Calculated properties

| formula | space group | method | wavelength of the dip in reflectivity [nm] | dip reflectivity R_dip [%] |
|---|---|---|---|---|
| Sc2HfIr3 | Cmmm | r2SCAN | 490 | 39 |
| Ca3Pd2Si4 | C2/m | r2SCAN | 510 | 41 |
| Pt5ZnGe | P4/mmm | r2SCAN | 620 | 58 |
| BaGa2Sn | Pnma | r2SCAN | 490 | 54 |